Simulation summary

Ti3AuAl2 (Cmmm), (010) surface, 11.7 Å film by MS-PBEl → electronic density of states near the Fermi level (within about 0.2 eV) 1.145 states/eV per atom
Ru₂O₅ (C2/m) by DFT-LDA → electronic density of states near the Fermi level (within about 0.2 eV) 0.388 states/eV per atom